GGA-PBEsol run on triclinic NbVMnSe4 [No. 1] finished: lattice constant a = 6.792 Å, lattice constant b = 6.908 Å, lattice constant c = 7.057 Å
GGA-PBEsol run on gamma′-TaCo3, iron on the tantalum site, 1 in 8 finished: lattice constant a = 3.574 Å, mean distance from the doped site to its 12 nearest neighbours = 2.472 Å, change in volume per atom = -1.302 %
r²SCAN run on monoclinic Ni4Au [No. 12] finished: lattice constant a = 4.325 Å, lattice constant b = 13.32 Å, lattice constant c = 2.626 Å, density = 11.93 g/cm³, mean distance to the nearest neighbour = 2.438 Å, mean distance from Au to its 12 nearest neighbours = 2.663 Å
r²SCAN run on tetragonal CuGa3As2Te2 [No. 115], sulfur on the arsenic site, 1 in 8 finished: lattice constant a = 4.141 Å, lattice constant c = 11.71 Å, mean distance from the doped site to its 4 nearest neighbours = 2.496 Å, change in volume per atom = 0.478 %
r2SCAN+D3(BJ) run on rhombohedral Cu2RhI6 [No. 148] finished: lattice constant a = 6.871 Å, lattice constant c = 19.41 Å, density = 6.223 g/cm³, mean distance to the nearest neighbour = 2.698 Å, mean distance from Cu to its 6 nearest neighbours = 2.795 Å
r²SCAN run on Mn5B2Ga [I4/mcm] finished: lattice constant a = 5.643 Å, lattice constant c = 10.88 Å, density = 7.016 g/cm³, mean distance to the nearest neighbour = 2.155 Å, mean distance from Ga to its 10 nearest neighbours = 2.516 Å
r²SCAN run on trigonal NbMoCu2Al8 [No. 149] finished: lattice constant a = 4.898 Å, lattice constant c = 8.661 Å
HSE06 run on rosiaite-type MnSb2O6, bismuth on the antimony site, 16.7% Bi finished: lattice constant a = 5.247 Å, lattice constant c = 4.683 Å, mean distance from the doped site to its 6 nearest neighbours = 2.083 Å, change in volume per atom = 1.536 %
HSE06 run on BaLa2RuO6 [R-3] finished: lattice constant a = 6.264 Å, lattice constant c = 14.02 Å
HSE06 run on monoclinic Pb2SeTe [No. 10] finished: lattice constant a = 7.769 Å, lattice constant b = 4.485 Å, lattice constant c = 11.00 Å, density = 8.071 g/cm³, mean distance to the nearest neighbour = 3.139 Å, β of the conventional cell = 90.09 °
r²SCAN run on tetragonal Fe4CoNi15 [No. 123] finished: lattice constant a = 3.504 Å, lattice constant c = 17.58 Å
r²SCAN run on monoclinic WPO5 [No. 15], chlorine on the oxygen site (site 2 of 3), 1 in 20 finished: lattice constant a = 6.969 Å, lattice constant b = 8.273 Å, lattice constant c = 7.287 Å, mean distance from the doped site to its nearest neighbour = 2.084 Å, change in volume per atom = 4.042 %